Calculated properties

r2SCAN+rVV10 run on Ar (Fm-3m), at 4 GPa finished: volume = 25.5 Å³ per atom
HSE06 hybrid DFT run on Ni₃P₂ (P-4m2) finished: volume = 11.9 Å³ per atom
r2SCAN meta-GGA run on NbW₂Al₅ (P4/mmm) finished: volume = 15.4 Å³ per atom
MACE-MPA-0 (machine-learned potential) run on FeNi₄Zn₂Sn (P4/mmm) (remark: not the ground state; doubtful: it relaxed to a cell whose proportions differ from the given one's by over 8%) finished: volume = 12.9 Å³ per atom